{"formula": "Ti6RhCu", "sg": "I4/mmm", "xc": "DFT (LDA)", "remark": "doubtful: it includes the strain energy of another functional's geometry", "ΔEf [eV atom⁻¹]": -0.24}
{"formula": "Ba₂BiPO₆", "sg": "Fm-3m", "xc": "hybrid DFT (HSE06)", "calculated band gap Eg [eV]": 3.91}
{"formula": "C₁₇H₁₀N₅O₈Se₄", "sg": "P-1", "xc": "rVV10", "density [g/cc]": 2.286, "mean distance to the closest neighbouring atom [angstrom]": 1.253, "cell parameter a [angstrom]": 9.393, "unit-cell parameter b [angstrom]": 11.14, "c-axis length [angstrom]": 11.81, "avg. NN distance at the Se site (2 neighbors) [angstrom]": 1.896}
{"formula": "fcc Ar", "sg": "Fm-3m", "xc": "r2SCAN+D3(BJ)", "Poisson's ratio (Voigt–Reuss–Hill average)": 0.250, "experimental value": "Poisson's ratio = 0.27 (solid, 60 K, sonic)"}
{"formula": "MoPdPt", "sg": "Cmmm", "xc": "DFT (r2SCAN)", "ΔEf [eV atom⁻¹]": -0.22}
{"formula": "Ca3SrNb2O9", "sg": "P-3m1", "xc": "hybrid DFT (HSE06)", "remark": "doubtful: it includes the strain energy of another functional's geometry", "ΔEf [eV atom⁻¹]": -2.87}
{"formula": "Sn7Ge5Pb2", "sg": "Cm", "xc": "N12", "density of states within about 0.4 eV of the Fermi energy [states/eV per atom]": 0.131}
{"formula": "Sn3Si6C", "sg": "Imm2", "xc": "PET-OMAD-S (machine-learned potential)", "ΔEf [eV atom⁻¹]": 0.33}
{"formula": "CrTeBr", "sg": "C2/m", "xc": "hybrid DFT (HSE06)", "calculated band gap Eg [eV]": 0.90}
{"formula": "Hf₄InGaC₂", "sg": "R-3m", "xc": "vdW-DF", "density of states within about 0.2 eV of the Fermi energy [states/eV per atom]": 0.267}
{"formula": "ScHfNi₄Si₂", "sg": "Amm2", "xc": "DFT-PBEsol", "ΔEf [eV atom⁻¹]": -0.79}
{"formula": "MoRu2Al6", "sg": "Fmmm", "xc": "DFT (r2SCAN)", "calculated band gap Eg [eV]": 0.00}
{"formula": "CsHfSb", "sg": "P4/nmm", "xc": "SevenNet-l3i5 (machine-learned potential)", "volume [Å^3/atom]": 42.8}
{"formula": "NbCo2NiSi5", "sg": "P3m1", "case": "+1% uniaxial strain along [1-100]", "xc": "GFN1-xTB (tight binding)", "strain energy per atom [meV per atom]": 0.414, "tension-positive uniaxial stress [GPa]": 1.039}
{"formula": "CrSbF6", "sg": "R-3", "case": "on the lattice of MoSbF6", "xc": "DFT-PBEsol", "magnetic moment per atom [μB per atom]": 0.38}
{"formula": "YRu₂Cd₃", "sg": "P6/mmm", "case": "at 5 GPa", "xc": "HISS", "calculated band gap Eg [eV]": 0.00}
{"formula": "Pd₃Al", "sg": "I4/mmm", "xc": "EAM (force field)", "remark": "doubtful: it relaxed to a cell whose proportions differ from the given one's by over 8%; without LO-TO splitting", "highest Γ-point phonon frequency [1/cm]": 278}
{"formula": "C₆H₅FN₂S₂", "sg": "P2₁/c", "xc": "rVV10", "remark": "without LO-TO splitting", "highest Γ-point phonon frequency [1/cm]": 3145}
{"formula": "Ni3PdSn3", "sg": "Cm", "xc": "DFT (r2SCAN)", "avg. NN distance at the Pd site (9 neighbors) [angstrom]": 2.751}
{"formula": "BaSrPb2S4", "sg": "P2/m", "xc": "PET-MAD-S 1.6 (machine-learned potential)", "VRH shear modulus G [GPa]": 29.77, "isotropic Young's modulus in the Voigt–Reuss–Hill (VRH) scheme [GPa]": 74.61, "Poisson's ratio (Voigt–Reuss–Hill average)": 0.253, "speed of sound (longitudinal, polycrystalline) [km/s]": 4.021, "vt (polycrystal) [km/s]": 2.311, "θD^el [K]": 249.9}
{"formula": "HfSnSe₄", "sg": "P-3m1", "case": "+2% biaxial strain in the (0001) plane", "xc": "DFT (LDA)", "volume [Å^3/atom]": 24.7}
{"formula": "Fe₆CN₂", "sg": "P-31m", "case": "at 15 GPa", "xc": "hybrid DFT (HSE06)", "magnetic moment per atom [μB per atom]": 1.60}
{"formula": "Ba₂HfO₄", "sg": "I4/mmm", "xc": "DFT-PBEsol", "calculated minimum direct energy gap [eV]": 3.538}
{"formula": "Sn₂HfF₈", "sg": "C2/m", "case": "+1.5% biaxial strain in the (001) plane, other dimensions held", "xc": "evGW0@r2SCAN", "calculated minimum direct energy gap [eV]": 7.002}